When the coherent twin boundary on (111) in aluminum arsenide in No. 216 (ortho-twin, ε_⊥ = −3%, work term at constant σ_⊥ included, boundary spacing 35 Å) is calculated with TASK on r2SCAN geometries (remark: not checked against measurements; a shift away from the gap comes only from the repetition), the calculated band gap reduction is -0.052 eV, the valence band edge shift with respect to the perfect crystal is 0.000 eV and the E_CBM − E_CBM(perfect crystal) is 0.052 eV.
When the twin lamella three spacings thick on (111) in aluminum phosphide in No. 216 (both boundaries taken together, periodic images 57 Å apart) is calculated with HSE06 on r2SCAN geometries (remark: not checked against measurements; a shift away from the gap comes only from the repetition), the calculated band gap reduction is -0.015 eV, the valence band edge shift with respect to the perfect crystal is 0.021 eV and the E_CBM − E_CBM(perfect crystal) is 0.036 eV.
We ran TASK on r2SCAN geometries on the intrinsic stacking fault on (111) in zinc selenide in No. 216 (3% tensile strain normal to the plane, including the work done against the constant normal stress, periodic repeat of 47 Å) (remark: not checked against measurements; a shift away from the gap comes only from the repetition) and found that its calculated band gap reduction is -0.004 eV, its valence band edge shift with respect to the perfect crystal is 0.004 eV and its E_CBM − E_CBM(perfect crystal) is 0.008 eV.
We ran TASK on r2SCAN geometries on the inclusion of four hexagonally stacked layers on (111) in beryllium telluride in No. 216 (both boundaries taken together, periodic images 52 Å apart) (remark: not checked against measurements; a shift away from the gap comes only from the repetition) and found that its calculated band gap reduction is -0.005 eV, its valence band edge shift with respect to the perfect crystal is 0.036 eV and its E_CBM − E_CBM(perfect crystal) is 0.041 eV.
When the intrinsic stacking fault on (111) in zinc sulfide in No. 216 (2% in-plane biaxial compression, periodic images 44 Å apart) is calculated with TASK on r2SCAN geometries (remark: not checked against measurements; a shift away from the gap comes only from the repetition), the calculated band gap reduction is -0.007 eV, the valence band edge shift with respect to the perfect crystal is 0.003 eV and the E_CBM − E_CBM(perfect crystal) is 0.009 eV.
When the single Shockley stacking fault (3,1) on (0001) in SiC in P63mc (4H polytype, Zhdanov numbers counted towards the Si face, under 3% tensile strain along the plane's normal, counting the work against that constant stress, repeated every 52 Å) is calculated with TASK on r2SCAN geometries (remark: not checked against measurements; a shift away from the gap comes only from the repetition), the calculated band gap reduction is 0.130 eV, the valence band edge shift with respect to the perfect crystal is -0.003 eV and the E_CBM − E_CBM(perfect crystal) is -0.134 eV.
We ran HSE06 on r2SCAN geometries on the intrinsic stacking fault on (111) in indium arsenide in No. 216 (2% biaxial tensile strain in the plane, periodic repeat of 49 Å) (remark: not checked against measurements; the cell has little or no gap) and found that its calculated band gap reduction is 0.045 eV, its valence band edge shift with respect to the perfect crystal is 0.039 eV, its E_CBM − E_CBM(perfect crystal) is -0.006 eV and its calculated band gap of the perfect crystal is 0.157 eV.
When the antiphase boundary on (110) in ZnTe in F-43m (after sliding sideways from the ideal structure, under 3% tensile strain along the plane's normal, counting the work against that constant stress, repeated every 32 Å) is calculated with DFT (r2SCAN) (remark: not checked against measurements), the calculated band gap reduction is 0.913 eV, the valence band edge shift with respect to the perfect crystal is 0.412 eV and the E_CBM − E_CBM(perfect crystal) is -0.500 eV.
We ran HSE06 on r2SCAN geometries on the extrinsic stacking fault on (111) in boron arsenide in No. 216 (image separation of 53 Å) (remark: a shift away from the gap comes only from the repetition) and found that its calculated band gap reduction is 0.005 eV, its valence band edge shift with respect to the perfect crystal is 0.038 eV and its E_CBM − E_CBM(perfect crystal) is 0.034 eV.
When the I2 stacking fault on (0001) in AlN in P63mc (under 2% compressive biaxial strain in the plane, repeated every 50 Å) is calculated with DFT (r2SCAN) (remark: not checked against measurements), the calculated band gap reduction is 0.771 eV, the valence band edge shift with respect to the perfect crystal is 0.139 eV and the E_CBM − E_CBM(perfect crystal) is -0.632 eV.
When the antiphase boundary on (110) in gallium arsenide in No. 216 (laterally shifted from the ideal geometry, 3% out-of-plane tension, constant-stress work term included, 31 Å between periodic faults) is calculated with DFT (r2SCAN) (remark: not checked against measurements), the calculated band gap reduction is 0.225 eV, the valence band edge shift with respect to the perfect crystal is 0.163 eV and the E_CBM − E_CBM(perfect crystal) is -0.062 eV.
When the coherent twin boundary on (111) in BN in F-43m (a rotation twin, under 2% compressive biaxial strain in the plane, repeated every 36 Å) is calculated with HSE06 on r2SCAN geometries (remark: not checked against measurements; a shift away from the gap comes only from the repetition), the calculated band gap reduction is -0.048 eV, the valence band edge shift with respect to the perfect crystal is 0.014 eV and the E_CBM − E_CBM(perfect crystal) is 0.062 eV.